Calculated properties

compound, symmetry, system, functional, result
15R-ZnS, -, temperature: 500, HSE06 hybrid DFT, lattice thermal conductivity in its best direction at 500 K by the Boltzmann equation in HSE06 15.32 W/(m K); mean lattice thermal conductivity with one isotope of each element at 500 K by the Boltzmann equation in HSE06 15.88 W/(m K); share of the heat-carrying phonons' scattering that is by four-phonon collisions at 500 K by the Boltzmann equation in HSE06 28.1 %; free path beyond which half of the heat is carried at 500 K by the Boltzmann equation in HSE06 153.9 nm; lattice thermal conductivity along a at 500 K by the Boltzmann equation in HSE06 15.32 W/(m K); lattice thermal conductivity along b at 500 K by the Boltzmann equation in HSE06 15.32 W/(m K)
Mg3GeSbN5, P21, -, HSE06 hybrid DFT, calculated band gap 2.77 eV
HfGeTe4, "P2_1/m, No. 11", -, rev-vdW-DF2, magnetic moment 0.00 μB per atom
ScAsSe2S, "Pnma, No. 62", -, HSE06 hybrid DFT, "complexity factor of the electrons in HSE06 2.7; electron mass in HSE06, in the lightest direction 0.18 mₑ; electron mass in HSE06, in the heaviest direction 3.00 mₑ; least vertical distance from the electrons' band to the next, near its edge, in HSE06 0.08 eV; assured complexity factor of the electrons in HSE06 2.7; assured density-of-states mass of the electrons in HSE06 0.84 mₑ"
LiCa3Mg5P5S, P3m1, "gap: G0W0, wavelength: 589, thickness: 500", G0W0 from r2SCAN, calculated band gap by G0W0 to which the spectrum is moved 1.62 eV; calculated band gap by G0W0 1.62 eV
Na5Cu3Ti4O12, C2/m, -, "r2SCANh, of the electrons alone, at long wavelengths", refractive index 2.183; birefringence 0.286
Sr3LaTi4N8, "P4mm, No. 99", -, r2SCAN meta-GGA, volume 14.4 Å³ per atom
HgIn(10-11) surface, "R-3m, No. 166", -, r2SCAN+rVV10, work function 4.06 eV
Zr5C4O, "R-3m, No. 166", -, r2SCAN meta-GGA, density 6.67 g/cm³; energy above competing phases 49 meV/atom; cohesive energy 7.57 eV/atom; states at Fermi level 0.30 per eV per atom
HfSnS4, P-3m1, -, HSE06+D3, calculated band gap 1.66 eV
IrBi2, "P2_1/c, No. 14", -, r2SCAN meta-GGA, mean absorption of a small sphere in water from 400 to 700 nm 8.1 μm² per μm³
rhombohedral GeSe, R3m, "wavelength: 940, thickness: 800, diameter: 10, bias: 2.8, gap: HSE06, bands: hse06", AMSET (on HSE06's bands), mobility of electrons in the photodiode 228.8 cm²/(V s); mobility of holes in the photodiode 141.0 cm²/(V s)